formula  space group  system  method  result
cubic PdPtRu6  Fm-3m  -  HSE06  density of states within about 0.2 eV of the Fermi level 0.772 states/eV per atom
hexagonal zirconium monogermanide (ZrGe)  P6_3/mmc  B4-type starting model  r2SCAN  volume 25.3 Å³/atom